Simulation summary

dissociation of adsorbed IrCl(CO)3 into adsorbed Ir(CO)3 and Cl on NH-precovered Ir(111) (5.8 NH per nm²), 1.03 nm² cell
functional: harmonic transition-state theory on rev-vdW-DF2
remark: this method missed its lab check on clean surfaces' barriers; a bond is so stretched that an adsorbate may be little more than its pieces; the layer rearranges into a higher form than its reference, and a lower one may exist; the saddle has no imaginary mode on a rigid slab; may be too fast, as any rise to the separated fragments isn't counted
log₁₀ of the forward rate constant kf (s⁻¹) at 200 °C: 8.6
log₁₀ of the forward rate constant kf (s⁻¹) at 300 °C: 9.3
log₁₀ of the forward rate constant kf (s⁻¹) at 400 °C: 9.8

elementary step Si(CH3)(CHCH2)* → SiCHCH2* + CH3* over Al/Cu-terminated η2-CuAl(001) with lattice axes ordered b < c < a
functional: harmonic transition-state theory on r2SCAN+rVV10//rev-vdW-DF2
remark: the same calculation in rev-vdW-DF2 missed its lab check on barriers
log₁₀ of the forward rate constant kf (s⁻¹) at 200 °C: 2.9
log₁₀ of the forward rate constant kf (s⁻¹) at 300 °C: 4.6
log₁₀ of the forward rate constant kf (s⁻¹) at 400 °C: 5.9
log10 of the backward rate constant in site⁻¹ s⁻¹ at 300 °C and unit coverages: 6.4

the reaction Ni(CH2CHCH2)(Cp)* → Ni(Cp)* + CH2CHCH2* on Ni/Si-terminated NiSi(111) precovered with 1.7 CH2CHCH2 per nm², 1.16 nm² cell
functional: harmonic transition-state theory on r2SCAN+rVV10//rev-vdW-DF2
remark: the same calculation in rev-vdW-DF2 missed its lab check on clean surfaces' barriers; only an estimate, as no saddle converged; may be too fast, as any rise to the separated fragments isn't counted
log₁₀ of the forward rate constant kf (s⁻¹) at 200 °C: 8.5
log₁₀ of the forward rate constant kf (s⁻¹) at 300 °C: 9.3
log₁₀ of the forward rate constant kf (s⁻¹) at 400 °C: 9.9
log₁₀ of the reaction probability per gas-surface collision at 300 °C, without blocking by the layer: 0.0

reaction Rh(EtCp)(cod)* + H* → Rh(cod)* + EtCpH* on Rh(211), EtCpH: 1-ethylcyclopentadiene, cod: 1,5-cyclooctadiene
functional: harmonic transition-state theory on r2SCAN+rVV10//rev-vdW-DF2
remark: the same calculation in rev-vdW-DF2 missed its lab check on barriers; an adsorbate's ring lies on the surface, and has nearly left its metal; the saddle is only one stage's, and another may be higher; a lower path, on which other bonds change too, may exist; the barrier may be far too high, as the path may not begin at the reactant's lowest pose; DFT didn't follow the whole path; the slab's lower magnetic state isn't used
200 °C forward rate constant per site at unit coverages, log10(k/s⁻¹): 0.7
300 °C forward rate constant per site at unit coverages, log10(k/s⁻¹): 2.8
400 °C forward rate constant per site at unit coverages, log10(k/s⁻¹): 4.3

reaction Mo((CH3)3CN)2Cl2* + Si* → Mo((CH3)3CN)2Cl* + SiCl* on Mo(110) precovered with 11.4 Si per nm², 1.75 nm² cell
functional: harmonic transition-state theory on rev-vdW-DF2
remark: this method missed its lab check on clean surfaces' barriers; the surface itself rearranges; an adsorbed state may be short-lived; may be too fast, as any rise to the separated fragments isn't counted
200 °C forward rate constant per site at unit coverages, log10(k/s⁻¹): 7.4
300 °C forward rate constant per site at unit coverages, log10(k/s⁻¹): 8.3
400 °C forward rate constant per site at unit coverages, log10(k/s⁻¹): 9.0

surface dissociation step CH3CHNCH3* + * → CH3CNCH3* + H* on Co/Si-terminated CoSi2(110)
functional: harmonic transition-state theory on r2SCAN+rVV10//rev-vdW-DF2
remark: the same calculation in rev-vdW-DF2 missed its lab check on barriers
log₁₀ of the forward rate constant kf (s⁻¹) at 200 °C: 10.3
log₁₀ of the forward rate constant kf (s⁻¹) at 300 °C: 10.8
log₁₀ of the forward rate constant kf (s⁻¹) at 400 °C: 11.1
log10 of the backward rate constant in site⁻¹ s⁻¹ at 300 °C and unit coverages: 7.7
log₁₀ of the surface reaction probability per collision from the gas phase at 300 °C: 0.0

cleavage of iodine from surface-bound AlI3, with AlI2 and I both staying adsorbed, on NiAl(100) terminated by aluminum
functional: harmonic transition-state theory on RPBE//rev-vdW-DF2
remark: it probably has a faster way to split
log₁₀ of the forward rate constant kf (s⁻¹) at 200 °C: 13.0
log₁₀ of the forward rate constant kf (s⁻¹) at 300 °C: 12.9
log₁₀ of the forward rate constant kf (s⁻¹) at 400 °C: 12.8
log₁₀ of the surface reaction probability per collision from the gas phase at 300 °C: 0.0

Ta(CH3O)(NH2)* dissociation to Ta(CH3O)(NH)* + H* over ε-TaN(10-11) with N termination
functional: harmonic transition-state theory on r2SCAN+rVV10//rev-vdW-DF2
remark: the same calculation in rev-vdW-DF2 missed its lab check on barriers; the barrier may be too low, as DFT didn't follow the whole path
log₁₀ of the forward rate constant kf (s⁻¹) at 200 °C: 4.6
log₁₀ of the forward rate constant kf (s⁻¹) at 300 °C: 6.0
log₁₀ of the forward rate constant kf (s⁻¹) at 400 °C: 7.1
log10 of the backward rate constant in site⁻¹ s⁻¹ at 300 °C and unit coverages: -4.1

the reaction Al(C2H5)3* → Al(C2H5)2* + C2H5* on Al-terminated RuAl(100) precovered with 2.5 acac per nm², 1.61 nm² cell, acac: acetylacetonate
functional: harmonic transition-state theory on rev-vdW-DF2
remark: this method missed its lab check on clean surfaces' barriers; may be too fast, as any rise to the separated fragments isn't counted
log₁₀ of the forward rate constant kf (s⁻¹) at 200 °C: 0.8
log₁₀ of the forward rate constant kf (s⁻¹) at 300 °C: 2.9
log₁₀ of the forward rate constant kf (s⁻¹) at 400 °C: 4.5
log₁₀ of the reaction probability per gas-surface collision at 300 °C, without blocking by the layer: -8.5

decomposition of adsorbed Hf(NH3)I4 to adsorbed HfI4 and adsorbed NH3 on Hf/N-terminated HfN(100)
functional: harmonic transition-state theory on optB88-vdW//rev-vdW-DF2
remark: the same calculation in rev-vdW-DF2 missed its lab check on barriers; only an estimate, as no saddle converged
log₁₀ of the forward rate constant kf (s⁻¹) at 200 °C: 5.0
log₁₀ of the forward rate constant kf (s⁻¹) at 300 °C: 6.7
log₁₀ of the forward rate constant kf (s⁻¹) at 400 °C: 7.9
log10 of the backward rate constant in site⁻¹ s⁻¹ at 300 °C and unit coverages: 5.7

the reaction Ta(Cp)* → Ta(cyclo[CCHCHCHCH])* + H* on Si-terminated TaSi2(10-12) precovered with 11.8 Si per nm², 1.53 nm² cell
functional: harmonic transition-state theory on r2SCAN+rVV10//rev-vdW-DF2
remark: the same calculation in rev-vdW-DF2 missed its lab check on clean surfaces' barriers
log₁₀ of the forward rate constant kf (s⁻¹) at 200 °C: -9.1
log₁₀ of the forward rate constant kf (s⁻¹) at 300 °C: -5.2
log₁₀ of the forward rate constant kf (s⁻¹) at 400 °C: -2.5
log10 of the backward rate constant in site⁻¹ s⁻¹ at 300 °C and unit coverages: -4.3

reaction Co(acac)3* → Co(CH3C(O)CHC(CH2)O)(acac)2* + H* on Co/Si-terminated CoSi(100) precovered with 1.9 N(CH3)2 per nm², 1.56 nm² cell, acac: acetylacetonate
functional: harmonic transition-state theory on rev-vdW-DF2
remark: this method missed its lab check on clean surfaces' barriers; may be too fast, as any rise to the separated fragments isn't counted
log₁₀ of the forward rate constant kf (s⁻¹) at 200 °C: 8.9
log₁₀ of the forward rate constant kf (s⁻¹) at 300 °C: 9.7
log₁₀ of the forward rate constant kf (s⁻¹) at 400 °C: 10.2